When a Ni atom (in C5H5Ni; bonded to 5 C, and to O of the surface) of the adsorbed product of the step O-H* + NiCp2 → O-Ni(C5H5)* + CpH on α-cristobalite SiO2(101) surface with 4.9 single silanol groups per nm² (surface coverage 0.61 nm⁻²) is calculated with r²SCAN ΔSCF on r²SCAN+rVV10 geometries (remark: its lab check passed, but had no case like this; its calibration, in a metal, may not carry over; the product may have lower forms; less sure, as electrons probably drifted into a level that the hole pulls down; about the mean of a spin-split line; functionals disagree widely; less sure for a transition metal in a compound), the Ni 2p3/2 binding energy (referenced to the vacuum level of the adsorbate-free surface, calibrated to one measured line) is 860.60 eV.